Calculated properties

When Cs2Hf3O6(O2) in #12 is calculated with HSE06, the high-frequency relative permittivity is 3.04, the min ω_opt(Γ) is 42 cm^-1 and the highest phonon frequency at Γ with the non-analytical term correction is 954 cm^-1.